ωB97X-D3(BJ) predicts that the transition state of the gas-phase ligand exchange Zr(N(CH3)2)4 + BH3 → ZrH(N(CH3)2)3 + BH2N(CH3)2 (S = 0 pathway, step 2 of 2) has a d(B–N) for the bond formed by the reaction of 1.41 Å and a B-N MBO (bond formed on reaction) of 1.27.
ωB97X-D3(BJ) gives the gas-phase reaction B(CH3)(NH2)2 + NH3 → B(NH2)3 + CH4 a length of the new boron–nitrogen bond in the first reaction product of 1.43 Å, a Mayer bond order of the first product's new boron–nitrogen bond of 1.33, a Hirshfeld partial charge on the B atom of the first product of 0.20 e, a H–C internuclear separation for the new bond in the second-listed product of 1.10 Å and a Mayer bond order of the new H-C bond in the second product of 1.00.
ωB97X-D3(BJ) gives the transition state of the gas-phase ligand exchange Hf(N(CH3)2)3Cp + BH3 → HfH(N(CH3)2)2Cp + BH2N(CH3)2 (S = 0 pathway, step 2 of 2) a d(B–N) for the bond formed by the reaction of 1.51 Å and a B-N MBO (bond formed on reaction) of 0.99.
B3LYP-D4/C-PCM gives the second transition state in the aqueous cleavage of the B-N bond of B(NH2)(OH)-NHB(NH2)2 (a cluster model of boron nitride) by water (helped by H3PO4) (3 further explicit waters, etchant at 1 mol/L, associative path; at this point: H transfer) a B–N distance to the leaving group of 1.514 Å and an abs(ν_imag) of 732 cm^-1.